| formula | space group | case | method | result |
|---|---|---|---|---|
| Cu3Au-type TiIr₃ | - | (311) surface, 4.6 Å thick film | vdW-DF-C09 | density of states within about 0.2 eV of the Fermi energy 1.105 states/eV per atom |
| TiVC₂ | - | slab cut parallel to the (112̄0) plane, approximately 7 Å thick, indexed in the ordered unit cell, with Ta on the outermost V sites | PBEsol | density of states within about 0.2 eV of the Fermi energy 0.436 states/eV per atom |
| Rh₃Al₄ | R3̄m | (0001) surface, 6.7 Å thick film | HSE12+SOC | density of states within about 0.2 eV of the Fermi energy 0.370 states/eV per atom |
| Hf5PtZn4 | P4/mmm | (101) surface, 9.7 Å film | r2SCAN | density of states within about 0.2 eV of the Fermi energy 0.753 states/eV per atom |
| Sc₃FeGa₃Sn₂ | P6̄2m | (101̄0) surface, 12.0 Å thick film | PBEsol | density of states within about 0.2 eV of the Fermi energy 0.602 states/eV per atom |
| Hf₃Al₂ | P4₂/mnm | (100) surface, 15.0 Å thick film | LDA | density of states within about 0.2 eV of the Fermi energy 1.110 states/eV per atom |
| Y₂Fe₃Al | P6₃/mmc | (101̄0) surface, 4.5 Å thick film | PBEsol | density of states within about 0.2 eV of the Fermi energy 0.892 states/eV per atom; spin polarisation of the electronic states near the Fermi level -42.16 %; largest atomic spin magnetic moment 2.233 μB |
| GdPdTl | P6̄2m | (101̄0) surface, 6.7 Å thick film | r2SCAN | density of states within about 0.2 eV of the Fermi energy 0.730 states/eV per atom; spin polarisation of the electronic states near the Fermi level 27.05 %; largest atomic spin magnetic moment 7.335 μB |